Simulation summary

| Compound | Space group | Functional | Remark | Result |
|---|---|---|---|---|
| ordered Sr₀.₅Ca₀.₅As₂O₄ | Cm | SCAN+rVV10 | doubtful: it includes the strain energy of another functional's geometry | ΔH_f -2.01 eV atom⁻¹ |
| ordered CdS₀.₂Se₀.₂Te₀.₆ | R3m | DFT (r2SCAN) | - | hole eff. mass (directional harmonic avg.) 0.233 m₀ |